Relaxed structures from a DFT study of the etch step CF3I(g) → CF3 (on 1 O) + I (on 1 Al), with the surface's O-Al and O-Al formed, and O-Al parted (CF3I breaking its C-I bond) on bare amorphous Al2O3

They can include metastable forms, forms that only their symmetry keeps from distorting, and reference structures, such as a clean host or a free molecule. Many lattices were held, and may come from another functional. Learned potentials proposed many of the starting structures, and made any amorphous part.

A slab (36 Al, 1 C, 3 F, 6 H, 1 I and 57 O atoms), relaxed in r2SCAN+rVV10 with the first 52 atoms held:
104
Lattice="10.3634 0 0 -0.0736 10.699 0 0 0 27.5" pbc="T T F"
H 0.559 4.656 6
H 9.607 0.713 6.199
H 5.632 10.403 6.731
O 0.467 5.129 6.829
O 9.748 10.666 6.761
H 9.216 6.821 7.071
O 5.081 10.394 7.52
H 5.85 3.325 7.611
H 1.074 0.032 7.696
O 8.667 6.339 7.703
O 9.895 2.857 7.856
O 7.309 9.059 7.923
O 7.394 1.112 8.008
O 5.21 2.731 8.013
O 2.407 3.369 8.13
Al 9.449 4.684 8.081
Al 1.776 5.05 8.104
O 2.843 6.349 8.106
Al 8.641 10.293 8.097
O 1.708 0.529 8.281
Al 1.059 2.227 8.485
Al 5.694 1.061 8.626
O 7.882 4.029 8.639
O 9.609 8.793 8.656
Al 8.473 2.212 8.85
Al 5.698 9.097 8.78
Al 8.071 7.672 8.858
O 3.776 9.044 9.201
Al 3.864 3.176 9.336
O 0.419 4.942 9.326
O 9.387 0.712 9.424
Al 3.141 7.388 9.432
O 4.031 1.361 9.509
O 6.329 7.542 9.528
Al 2.936 10.63 9.5
O 5.972 10.427 9.972
Al 6.879 4.149 10.114
O 0.801 2.328 10.245
O 5.134 4.168 10.174
Al 10.305 8.272 10.16
O 1.593 7.613 10.329
O 9.011 7.104 10.36
O 7.605 2.534 10.503
O 2.728 4.054 10.619
Al 0.226 0.58 10.739
O 4.096 6.629 10.674
Al 0.954 4.024 10.781
O 1.936 10.629 10.955
O 7.274 5.504 11.122
Al 5.875 6.843 11.183
O 9.971 9.604 11.252
Al 4.009 4.947 11.604
Al 5.867 10.113 11.678
Al 8.936 6.025 11.762
Al 8.111 1.836 11.997
O 10.128 4.626 11.978
Al 1.88 7.184 12.056
O 9.788 1.358 12.174
O 6.262 8.398 12.161
O 7.281 0.343 12.405
O 0.153 7.332 12.517
O 2.471 5.621 12.624
O 5.214 5.937 12.641
O 4.396 10.549 12.587
O 4.554 3.461 12.725
Al 2.503 10.365 12.691
Al 10.106 8.996 12.893
O 2.598 8.513 12.959
O 2.289 1.435 13.324
O 7.568 2.711 13.485
O 8.533 5.863 13.489
O 0.788 10.239 13.543
Al 0.478 1.29 13.646
O 8.56 8.993 13.743
Al 6.896 8.354 13.834
Al 3.462 2.601 13.855
Al 5.906 3.242 13.884
Al 9.89 4.653 13.859
Al 7.888 10.61 14.013
O 0.053 2.947 14.15
Al 4.878 0.034 14.368
Al 2.391 5.363 14.395
Al 5.122 6.047 14.363
O 4.981 1.798 14.557
O 6.372 9.933 14.594
O 9.087 0.905 14.825
O 0.706 5.608 14.788
Al 2.739 8.348 14.785
Al 8.827 2.626 14.894
O 2.954 3.852 14.888
O 6.092 4.655 14.922
O 3.532 6.673 14.908
O 6.433 7.091 14.866
Al 7.718 5.745 15.128
O 3.552 9.831 15.077
O 8.69 4.252 15.38
Al -0.003 6.998 15.598
O 1.215 8.151 15.58
O 8.773 6.815 16.088
F 1.183 0.511 16.383
F 9.822 10.058 17.196
C 0.388 0.335 17.433
I 9.682 2.2 17.835
F 1.132 0.022 18.485

A slab (36 Al, 1 C, 3 F, 6 H, 1 I and 57 O atoms), relaxed in r2SCAN+rVV10 with the first 52 atoms held:
104
Lattice="10.3634 0 0 -0.0736 10.699 0 0 0 27.5" pbc="T T F"
H 0.559 4.656 6
H 9.607 0.713 6.199
H 5.632 10.403 6.731
O 0.467 5.129 6.829
O 9.748 10.666 6.761
H 9.216 6.821 7.071
O 5.081 10.394 7.52
H 5.85 3.325 7.611
H 1.074 0.032 7.696
O 8.667 6.339 7.703
O 9.895 2.857 7.856
O 7.309 9.059 7.923
O 7.394 1.112 8.008
O 5.21 2.731 8.013
O 2.407 3.369 8.13
Al 9.449 4.684 8.081
Al 1.776 5.05 8.104
O 2.843 6.349 8.106
Al 8.641 10.293 8.097
O 1.708 0.529 8.281
Al 1.059 2.227 8.485
Al 5.694 1.061 8.626
O 7.882 4.029 8.639
O 9.609 8.793 8.656
Al 8.473 2.212 8.85
Al 5.698 9.097 8.78
Al 8.071 7.672 8.858
O 3.776 9.044 9.201
Al 3.864 3.176 9.336
O 0.419 4.942 9.326
O 9.387 0.712 9.424
Al 3.141 7.388 9.432
O 4.031 1.361 9.509
O 6.329 7.542 9.528
Al 2.936 10.63 9.5
O 5.972 10.427 9.972
Al 6.879 4.149 10.114
O 0.801 2.328 10.245
O 5.134 4.168 10.174
Al 10.305 8.272 10.16
O 1.593 7.613 10.329
O 9.011 7.104 10.36
O 7.605 2.534 10.503
O 2.728 4.054 10.619
Al 0.226 0.58 10.739
O 4.096 6.629 10.674
Al 0.954 4.024 10.781
O 1.936 10.629 10.955
O 7.274 5.504 11.122
Al 5.875 6.843 11.183
O 9.971 9.604 11.252
Al 4.009 4.947 11.604
Al 8.869 5.907 11.695
Al 5.949 10.157 11.695
O 10.079 4.562 11.947
Al 8.148 1.92 12.026
Al 1.948 7.245 12.076
O 9.837 1.378 12.198
O 6.335 8.428 12.171
O 7.316 0.424 12.483
O 2.465 5.653 12.586
O 5.211 5.964 12.631
O 4.463 10.604 12.566
O 4.577 3.511 12.699
Al 2.587 10.447 12.696
O 0.285 7.525 12.88
O 2.71 8.576 12.908
Al 10.099 9.201 12.915
O 7.601 3.064 13.174
O 2.36 1.501 13.285
O 8.653 5.946 13.464
O 0.869 10.309 13.589
Al 0.533 1.35 13.66
Al 6.011 3.314 13.801
Al 9.765 4.408 13.831
O 8.594 9.122 13.798
Al 3.54 2.655 13.857
Al 6.932 8.416 13.883
Al 7.96 0.053 14.139
Al 4.923 0.112 14.35
O 0.266 2.927 14.35
Al 2.345 5.341 14.363
Al 5.102 6.05 14.358
O 5.077 1.86 14.513
O 0.647 5.504 14.586
Al 10.061 6.965 14.624
O 6.382 9.979 14.646
Al 2.857 8.383 14.693
O 6.395 7.12 14.834
O 9.093 1.068 14.885
O 3.078 3.927 14.888
O 6.116 4.697 14.909
O 3.488 6.705 14.867
O 3.52 9.932 14.978
Al 7.703 5.721 15.138
O 8.689 4.183 15.326
O 1.13 8.066 15.404
Al 9.423 2.634 15.692
O 8.813 6.936 15.78
C 1.112 8.248 16.762
F 2.383 8.577 17.133
F 0.306 9.232 17.114
F 0.785 7.146 17.415
I 10.061 2.259 18.047

A slab (36 Al, 1 C, 3 F, 6 H, 1 I and 57 O atoms), relaxed in r2SCAN+rVV10 with the first 52 atoms held:
104
Lattice="10.3634 0 0 -0.0736 10.699 0 0 0 27.5" pbc="T T F"
H 0.559 4.656 6
H 9.607 0.713 6.199
H 5.632 10.403 6.731
O 0.467 5.129 6.829
O 9.748 10.666 6.761
H 9.216 6.821 7.071
O 5.081 10.394 7.52
H 5.85 3.325 7.611
H 1.074 0.032 7.696
O 8.667 6.339 7.703
O 9.895 2.857 7.856
O 7.309 9.059 7.923
O 7.394 1.112 8.008
O 5.21 2.731 8.013
O 2.407 3.369 8.13
Al 9.449 4.684 8.081
Al 1.776 5.05 8.104
O 2.843 6.349 8.106
Al 8.641 10.293 8.097
O 1.708 0.529 8.281
Al 1.059 2.227 8.485
Al 5.694 1.061 8.626
O 7.882 4.029 8.639
O 9.609 8.793 8.656
Al 8.473 2.212 8.85
Al 5.698 9.097 8.78
Al 8.071 7.672 8.858
O 3.776 9.044 9.201
Al 3.864 3.176 9.336
O 0.419 4.942 9.326
O 9.387 0.712 9.424
Al 3.141 7.388 9.432
O 4.031 1.361 9.509
O 6.329 7.542 9.528
Al 2.936 10.63 9.5
O 5.972 10.427 9.972
Al 6.879 4.149 10.114
O 0.801 2.328 10.245
O 5.134 4.168 10.174
Al 10.305 8.272 10.16
O 1.593 7.613 10.329
O 9.011 7.104 10.36
O 7.605 2.534 10.503
O 2.728 4.054 10.619
Al 0.226 0.58 10.739
O 4.096 6.629 10.674
Al 0.954 4.024 10.781
O 1.936 10.629 10.955
O 7.274 5.504 11.122
Al 5.875 6.843 11.183
O 9.971 9.604 11.252
Al 4.009 4.947 11.604
Al 5.891 10.107 11.679
Al 8.944 6.034 11.778
Al 8.097 1.828 11.995
O 10.142 4.615 11.999
Al 1.833 7.178 12.052
O 6.295 8.391 12.145
O 9.78 1.368 12.177
O 7.255 0.364 12.474
O 0.108 7.349 12.504
O 4.4 10.537 12.544
O 2.459 5.628 12.616
O 5.208 5.949 12.647
O 4.574 3.483 12.701
Al 2.528 10.354 12.693
O 2.548 8.513 12.935
Al 10.09 9.027 12.924
O 2.349 1.486 13.216
O 7.581 2.797 13.411
Al 0.601 1.374 13.518
O 8.524 5.837 13.501
O 0.77 10.313 13.552
Al 3.498 2.629 13.827
Al 6.906 8.338 13.824
O 8.545 9.054 13.784
Al 5.923 3.27 13.851
Al 9.879 4.635 13.884
Al 7.789 10.625 14.138
O 0.002 2.876 14.19
Al 4.849 0.043 14.323
Al 2.387 5.379 14.382
Al 5.121 6.057 14.369
O 5.001 1.806 14.513
O 6.272 9.858 14.587
O 0.704 5.585 14.794
Al 2.692 8.368 14.754
Al 8.73 2.625 14.867
O 2.954 3.862 14.859
O 6.082 4.654 14.929
O 3.525 6.701 14.899
O 6.445 7.082 14.867
O 3.42 9.923 14.948
Al 7.72 5.734 15.142
O 8.665 0.968 15.189
O 8.695 4.234 15.411
O 1.175 8.146 15.528
Al 0.042 6.92 15.763
O 8.765 6.786 16.119
F 3.367 5.197 17.629
F 3.234 7.278 18.195
I 0.647 5.94 18.363
C 2.827 6.051 18.484
F 3.214 5.74 19.716

A slab (36 Al, 1 C, 3 F, 6 H, 1 I and 57 O atoms), relaxed in r2SCAN+rVV10 with the first 52 atoms held:
104
Lattice="10.3634 0 0 -0.0736 10.699 0 0 0 27.5" pbc="T T F"
H 0.559 4.656 6
H 9.607 0.713 6.199
H 5.632 10.403 6.731
O 0.467 5.129 6.829
O 9.748 10.666 6.761
H 9.216 6.821 7.071
O 5.081 10.394 7.52
H 5.85 3.325 7.611
H 1.074 0.032 7.696
O 8.667 6.339 7.703
O 9.895 2.857 7.856
O 7.309 9.059 7.923
O 7.394 1.112 8.008
O 5.21 2.731 8.013
O 2.407 3.369 8.13
Al 9.449 4.684 8.081
Al 1.776 5.05 8.104
O 2.843 6.349 8.106
Al 8.641 10.293 8.097
O 1.708 0.529 8.281
Al 1.059 2.227 8.485
Al 5.694 1.061 8.626
O 7.882 4.029 8.639
O 9.609 8.793 8.656
Al 8.473 2.212 8.85
Al 5.698 9.097 8.78
Al 8.071 7.672 8.858
O 3.776 9.044 9.201
Al 3.864 3.176 9.336
O 0.419 4.942 9.326
O 9.387 0.712 9.424
Al 3.141 7.388 9.432
O 4.031 1.361 9.509
O 6.329 7.542 9.528
Al 2.936 10.63 9.5
O 5.972 10.427 9.972
Al 6.879 4.149 10.114
O 0.801 2.328 10.245
O 5.134 4.168 10.174
Al 10.305 8.272 10.16
O 1.593 7.613 10.329
O 9.011 7.104 10.36
O 7.605 2.534 10.503
O 2.728 4.054 10.619
Al 0.226 0.58 10.739
O 4.096 6.629 10.674
Al 0.954 4.024 10.781
O 1.936 10.629 10.955
O 7.274 5.504 11.122
Al 5.875 6.843 11.183
O 9.971 9.604 11.252
Al 4.009 4.947 11.604
Al 5.891 10.107 11.679
Al 8.944 6.033 11.777
Al 8.097 1.827 11.994
O 10.144 4.616 12
Al 1.835 7.178 12.052
O 6.295 8.391 12.147
O 9.781 1.368 12.177
O 7.256 0.364 12.473
O 0.111 7.349 12.507
O 4.4 10.536 12.547
O 2.457 5.627 12.618
O 5.209 5.948 12.646
O 4.572 3.483 12.703
Al 2.528 10.355 12.689
O 2.553 8.515 12.933
Al 10.092 9.027 12.924
O 2.351 1.485 13.218
O 7.581 2.796 13.41
Al 0.601 1.374 13.518
O 8.524 5.834 13.498
O 0.772 10.313 13.55
Al 3.498 2.628 13.831
Al 6.908 8.338 13.826
O 8.547 9.055 13.783
Al 5.924 3.269 13.851
Al 9.882 4.638 13.885
Al 7.791 10.626 14.138
O 0.005 2.878 14.188
Al 4.85 0.041 14.326
Al 2.387 5.377 14.386
Al 5.124 6.055 14.367
O 5.002 1.805 14.514
O 6.276 9.859 14.59
O 0.705 5.585 14.804
Al 2.7 8.365 14.75
Al 8.731 2.627 14.863
O 2.952 3.859 14.865
O 6.086 4.652 14.927
O 3.527 6.697 14.894
O 6.445 7.081 14.867
O 3.43 9.916 14.963
Al 7.725 5.736 15.144
O 8.672 0.969 15.185
O 8.699 4.234 15.412
O 1.178 8.155 15.522
Al 0.042 6.929 15.757
O 8.771 6.791 16.107
F 3.451 7.751 17.675
I 1.102 6.152 18.364
F 1.862 8.965 18.493
C 2.5 7.817 18.596
F 3.058 7.728 19.799

A slab (36 Al, 1 C, 3 F, 6 H, 1 I and 57 O atoms), relaxed in r2SCAN+rVV10 with the first 52 atoms held:
104
Lattice="10.3634 0 0 -0.0736 10.699 0 0 0 27.5" pbc="T T F"
H 0.559 4.656 6
H 9.607 0.713 6.199
H 5.632 10.403 6.731
O 0.467 5.129 6.829
O 9.748 10.666 6.761
H 9.216 6.821 7.071
O 5.081 10.394 7.52
H 5.85 3.325 7.611
H 1.074 0.032 7.696
O 8.667 6.339 7.703
O 9.895 2.857 7.856
O 7.309 9.059 7.923
O 7.394 1.112 8.008
O 5.21 2.731 8.013
O 2.407 3.369 8.13
Al 9.449 4.684 8.081
Al 1.776 5.05 8.104
O 2.843 6.349 8.106
Al 8.641 10.293 8.097
O 1.708 0.529 8.281
Al 1.059 2.227 8.485
Al 5.694 1.061 8.626
O 7.882 4.029 8.639
O 9.609 8.793 8.656
Al 8.473 2.212 8.85
Al 5.698 9.097 8.78
Al 8.071 7.672 8.858
O 3.776 9.044 9.201
Al 3.864 3.176 9.336
O 0.419 4.942 9.326
O 9.387 0.712 9.424
Al 3.141 7.388 9.432
O 4.031 1.361 9.509
O 6.329 7.542 9.528
Al 2.936 10.63 9.5
O 5.972 10.427 9.972
Al 6.879 4.149 10.114
O 0.801 2.328 10.245
O 5.134 4.168 10.174
Al 10.305 8.272 10.16
O 1.593 7.613 10.329
O 9.011 7.104 10.36
O 7.605 2.534 10.503
O 2.728 4.054 10.619
Al 0.226 0.58 10.739
O 4.096 6.629 10.674
Al 0.954 4.024 10.781
O 1.936 10.629 10.955
O 7.274 5.504 11.122
Al 5.875 6.843 11.183
O 9.971 9.604 11.252
Al 4.009 4.947 11.604
Al 5.866 10.111 11.679
Al 8.94 6.023 11.763
Al 8.109 1.825 11.989
O 10.132 4.625 11.98
Al 1.88 7.188 12.056
O 9.783 1.356 12.171
O 6.26 8.397 12.163
O 7.284 0.335 12.41
O 0.152 7.332 12.516
O 2.473 5.626 12.623
O 5.217 5.931 12.643
O 4.394 10.552 12.585
O 4.544 3.459 12.712
Al 2.497 10.37 12.693
Al 10.107 8.994 12.893
O 2.598 8.516 12.96
O 2.271 1.441 13.322
O 7.549 2.707 13.468
O 8.534 5.859 13.489
O 0.787 10.237 13.545
Al 0.455 1.286 13.657
O 8.562 8.99 13.747
Al 3.446 2.605 13.843
Al 6.895 8.354 13.836
Al 5.89 3.243 13.87
Al 9.894 4.647 13.867
Al 7.9 10.609 14.021
O 0.029 2.941 14.158
Al 4.878 0.038 14.364
Al 2.393 5.374 14.393
Al 5.122 6.044 14.366
O 4.961 1.804 14.546
O 6.375 9.937 14.595
O 9.124 0.905 14.818
O 0.709 5.611 14.788
Al 2.736 8.356 14.787
Al 8.768 2.624 14.876
O 2.967 3.865 14.88
O 6.09 4.644 14.929
O 3.536 6.681 14.909
O 6.436 7.086 14.865
Al 7.728 5.744 15.129
O 3.552 9.839 15.076
O 8.708 4.254 15.38
Al -0.003 7 15.598
O 1.213 8.154 15.579
O 8.773 6.821 16.088
F 8.109 9.882 17.138
I 7.105 1.898 17.343
F 9.668 0.592 17.83
C 8.401 0.224 17.921
F 8.053 10.596 19.175
